PO* dissociation to O* and P* on the Ir(111) surface was studied in harmonic transition-state theory on RPBE//rev-vdW-DF2, where its decadic logarithm of the forward rate coefficient in s⁻¹ at 200 °C equals -5.6, its decadic logarithm of the forward rate coefficient in s⁻¹ at 300 °C equals -2.4, its decadic logarithm of the forward rate coefficient in s⁻¹ at 400 °C equals -0.2 and its log10 of the reverse reaction rate per site in s⁻¹ at unit coverages and 300 °C equals 3.1. one K adatom on free-standing monolayer 1H-MoS2 with one Mo replaced by Nb (at the transition state for crossing the sheet) was studied in r2SCAN+rVV10, where its distance from the sheet's mid-plane equals 0.00 Å, its QB(K) equals 0.60 e, its m_Hirshfeld(K) equals 0.01 μB, its total spin magnetic moment equals 0 μB, its nearest-neighbour K–Mo distance equals 2.29 Å and its nearest-neighbour K–S distance equals 2.60 Å. Within r2SCAN+rVV10, hydroxylated α-Al2O3(0001), with 15.3 bridging OH per nm², after replacing 15.3 OH per nm² by Cl (1.37 nm² cell) (remark: a rebuilt layer, which a real surface needn't reach; from a provisional projection) is found to have an average ICOHP of the Cl-Al bonds for added Cl coordinated to 2 Al of -4.55 eV and a mean ICOBI per Cl–Al bond, added Cl with 2 Al neighbors of 0.51. gaseous CF3NO (name: trifluoronitrosomethane) was studied in B2GP-PLYP-D3(BJ)//ωB97X-D3(BJ) (remark: not checked against measurements), where its VEA equals 0.84 eV and its anion VDE equals 2.53 eV. Sc-substituted wurtzite GaN (41.7% cation-site substitution) (uniform switching path through layered-hexagonal, (0001) film, ε_biax = +3%, one quasirandom Ga28Sc20N48 cell) was studied in HSE06 on r2SCAN+rVV10 geometries (remark: not checked against measurements), where its polarization switching barrier equals 127.6 meV per formula unit. The reaction phenol → OPh* + H* (by O-H scission, opening one of the surface's Si-O bonds) on a-SiO2 slab with 4.1 surface OH per nm² (1.45 nm² supercell) was studied in r2SCAN+rVV10 (remark: one patch of a glass that a learned potential made; the slab has a lower form), where its newly formed H-O bond length in the product equals 0.97 Å and its newly formed O-Si bond length in the product equals 1.64 Å. Within RPBE//rev-vdW-DF2, the bond-breaking step that turns adsorbed CH3CH into adsorbed CH2CH plus hydrogen adatom on Ni/Si-terminated NiSi(111) (remark: not checked against measurements) is found to have a reaction energy with each species adsorbed separately of -0.59 eV. Cu_i in C-type Dy2O3 was studied in HSE06 (remark: a lower state may be missing; the carriers may be the host's own; less sure for a partly filled d or f shell; the host's gap may be too narrow; this method missed its lab check), where its E(+2/+1) - E_VBM equals 1.27 eV, its E_CBM - E(+2/+1) equals 4.20 eV, its E(+1/-1) - E_VBM equals 4.77 eV and its E_CBM - E(+1/-1) equals 0.70 eV. Within binary-encounter-Bethe (BEB) theory on Hartree-Fock orbitals with an ωB97M-V threshold, gaseous SiH2(NHtBu)2 (name: bis(tert-butylamino)silane (BTBAS)) (remark: not checked against measurements) is found to have an electron-impact ionization rate constant (Maxwellian EEDF, Te = 2 eV) of 5.6e-16 m³/s, an electron-impact ionization rate constant (Maxwellian EEDF, Te = 3 eV) of 4.7e-15 m³/s, an electron-impact ionization rate constant (Maxwellian EEDF, Te = 5 eV) of 3.3e-14 m³/s and an electron-impact ionization rate constant (Maxwellian EEDF, Te = 10 eV) of 1.8e-13 m³/s. the gas-phase dissociation SiEt(NMe2)2⁺ → Si(NMe2)2 + C2H5⁺ was studied in ωB97M-V//ωB97X-D3(BJ) (remark: not checked against measurements), where its 0 K dissociation energy equals 4.49 eV. the gas-phase reaction Ti(CH2Ph)Cl3 → TiCl3 + CH2Ph was studied in r2SCAN-D4//PBE0-D3(BJ), where its bond dissociation energy at 298 K (as an enthalpy) equals 184.2 kJ mol⁻¹. the reaction Mo(N(CH3)2)2* + H* → Mo(N(CH3)2)* + HN(CH3)2* on Si-terminated tetragonal MoSi2(112) was studied in rev-vdW-DF2 (remark: this method missed its lab check), where its transition-state energy relative to the separately adsorbed reactants equals 1.70 eV. Within r2SCAN+rVV10, the reaction Si-C + H2O → Si-OH + H-C of one molecule with one Si-C bond in amorphous SiC:H dielectric whose H atomic fraction is 42% (represented by Si40C44H60) (at one 1.9 Å bond picked for a low transition state, with the attacked Si bonded to 4 C, and the leaving C to 4 Si at angles of 86°, 121° and 122° to the bond, in the product) (remark: the glass is a bond-switching model) is found to have an internuclear distance r between the attacked silicon and the leaving carbon of 2.61 Å, an interatomic distance from the attacked Si center to the O of the reacting molecule of 1.74 Å, a separation between the incoming molecule's O and the transferred H of 1.59 Å and a C···H distance (leaving atom to transferred atom) of 1.08 Å. Within r2SCAN+rVV10, C_S in 3R-MoS2 (at the 3a Wyckoff position with 3 Mo nearest neighbours, average distance 2.40 Å) is found to have a net atomic charge of C from Bader analysis, defect charge state 0 of -0.90 e and a net atomic charge of C from Bader analysis, defect charge state -1 of -0.96 e. Within optB86b-vdW on r2SCAN geometries, Al impurity in TaN [P-6m2, No. 187] (element-rich limits at μi = μi(pure element) or where a vacancy formation energy reaches zero, other compounds neglected) (remark: not checked against measurements) is found to have an equilibrium Ea for interstitial diffusion from the ground-state site, Ta-rich of 9.41 eV and an equilibrium Ea for interstitial diffusion from the ground-state site, N-rich of 12.08 eV. Within r2SCAN+rVV10//rev-vdW-DF2, the surface step Al(C2H5)2* + IrCl(CO)3* → Al(C2H5)2Cl* + Ir(CO)3* on the Al/Ir-terminated (110) face of IrAl (remark: the same calculation in rev-vdW-DF2 missed its lab check; only an estimate, as no saddle converged) is found to have a transition-state energy relative to the separately adsorbed reactants of 0.31 eV.